DFT results

1. V_O–N complex near the a-HfO2/a-In2O3 interface, depth in a-In2O3 = 1.3 Å, relative to interface 1: hybrid DFT (HSE06) (remark: one site in one model; the glass itself may hold the carrier; the passivant doesn't stay bonded at the defect; the defect moves or rebonds away from this site; includes a wider rearrangement of the stack; an unsure charge correction; this method missed its lab check) (+5/+4) charge transition level above the VBM of amorphous In2O3 1.56 eV